Simulation summary

Formula, Space group, Case, Method, Remark, Result, observed
SnSi3O8, P2/m, "+1.6% biaxial strain in the (001) plane, other dimensions held", PBEsol, -, "hole mass (harmonic mean over directions) 1.311 m_e; mean in-plane stress, positive in tension 9.390 GPa", -
SnSiO4, C2, -, LDA, doubtful, hole mass (harmonic mean over directions) 6.150 m_e, -
Hf2ZrTiSe8, I-42m, -, TASK, -, hole mass (harmonic mean over directions) 0.469 m_e, -
La4O4SSe, P2/m, "(001) biaxial strain, ε = +1.2%", PBE, -, "hole mass (harmonic mean over directions) 1.184 m_e; energy relative to the unstrained cell 2.894 meV/atom; mean in-plane stress, positive in tension 1.840 GPa", -
GeSi11, C2, -, LDA, -, hole mass (harmonic mean over directions) 0.213 m_e, -
Ga2Al2BP5, R3m, "under uniaxial strain of -4.5% in the [11-20] direction, other dimensions fixed", r2SCAN, -, hole mass (harmonic mean over directions) 0.303 m_e, -
MgCr2O4, Cmc21, uniaxially strained by -1% along [001], PBE, doubtful, hole mass (harmonic mean over directions) 8.611 m_e, -
Mg2CdZn3Se6, P3m1, -, WC, -, hole mass (harmonic mean over directions) 0.403 m_e, -
CdMg3O4, P3m1, +1.8% shear strain between [0001] and [11-20], PBE, -, hole mass (harmonic mean over directions) 1.198 m_e; energy relative to the unstrained cell 0.463 meV/atom; shear stress 0.618 GPa, -
SnCSi2O8, C2, "(001) biaxial strain, ε = -0.75%", PBEsol, doubtful, hole mass (harmonic mean over directions) 3.375 m_e, -
MgZnO2, Pmn21, +1% biaxial strain in the (001) plane, PBEsol, -, "hole mass (harmonic mean over directions) 0.834 m_e; energy relative to the unstrained cell 1.330 meV/atom; mean in-plane stress, positive in tension 1.902 GPa", -
HfZrTi2O8, Pm, uniaxially strained by -1.5% along [010], WC, doubtful, hole mass (harmonic mean over directions) 1.128 m_e, -
Hf3ZrO8, P1, "(001) biaxial strain, ε = -0.75%", r2SCAN, -, "hole mass (harmonic mean over directions) 1.976 m_e; energy relative to the unstrained cell 1.958 meV/atom; mean in-plane stress, positive in tension -3.443 GPa", -
Mg2SnGeO6, R3, -, r2SCAN, -, hole mass (harmonic mean over directions) 1.928 m_e, -
Cd2WGeO6, R3, -, PBE+rVV10L, -, hole mass (harmonic mean over directions) 1.415 m_e, -
WMoS2Se2, P-6m2, -, GFN1-xTB (tight binding), doubtful: it relaxed to a cell whose proportions differ from the given one's by over 8%, hole mass (harmonic mean over directions) 1.087 m_e; shear modulus (Hill average) 33.02 GPa; Young's modulus (Hill average) 82.66 GPa; elastic constant C11 166.0 GPa; elastic constant C12 30.75 GPa, -
WMo3S8, Pmm2, -, LDA, -, hole mass (harmonic mean over directions) 0.751 m_e, -
CdSnO2, P4mm, -, LDA, -, hole mass (harmonic mean over directions) 0.753 m_e, -
ScB7N8, Cm, "+3% uniaxial strain along [010], other dimensions held", LDA, doubtful, hole mass (harmonic mean over directions) 1.966 m_e, -
GeSi2O6, C222, -0.5% uniaxial strain along [100], PBE, doubtful, hole mass (harmonic mean over directions) 2.988 m_e, -
HfZr2TiO8, C222, "(001) biaxial strain, ε = -2%", LDA, doubtful, hole mass (harmonic mean over directions) 2.394 m_e, -
Na3V6N11, P4bm, uniaxially strained by -3% along [100], PBEsol, -, "hole mass (harmonic mean over directions) 1.658 m_e; energy relative to the unstrained cell 2.771 meV/atom; uniaxial stress, positive in tension -2.080 GPa", -
Ge3HfO8, Immm, "under uniaxial strain of +1.5% in the [010] direction, other dimensions fixed", PBEsol, -, "hole mass (harmonic mean over directions) 1.540 m_e; energy relative to the unstrained cell 2.676 meV/atom; uniaxial stress, positive in tension 6.033 GPa", -
ZrSiO4, P2, -, PBEsol, doubtful, hole mass (harmonic mean over directions) 2.257 m_e, -
ScAlO3, R32, at a pressure of 4 GPa, PBEsol, doubtful, hole mass (harmonic mean over directions) 1.721 m_e, -
CdF2, -, "atomically thin sheet, uniaxial ε = +0.8% along the shortest lattice translation", RPBE, doubtful, hole mass (harmonic mean over directions) 4.059 m_e, -
LaScO3, C2/m, at a pressure of 3 GPa, PBE, doubtful, hole mass (harmonic mean over directions) 1.944 m_e, -
SrPbBi4O8, Amm2, -, r2SCAN, -, hole mass (harmonic mean over directions) 1.021 m_e, -
LaCuOSe, P4/nmm, "(110) biaxial strain, ε = -1.5%", LDA, -, hole mass (harmonic mean over directions) 0.544 m_e, "LaCuOSe (P4/nmm): hole mass 1.6 m_e (1.7e+21 carriers per cm³, 298 K, Mg-doped, degenerate p-type, epitaxial film, free-carrier absorption)"
HgZn3S4, P3m1, "(0001) biaxial strain, ε = -0.75%", LDA, -, hole mass (harmonic mean over directions) 0.342 m_e, -
B2 CsI, -, at a pressure of 4 GPa, PBE, -, hole mass (harmonic mean over directions) 0.719 m_e, -
HfO2, Pca21, "(001) biaxial strain, ε = +1.2%", PBEsol, -, "hole mass (harmonic mean over directions) 1.843 m_e; mean in-plane stress, positive in tension 5.575 GPa", -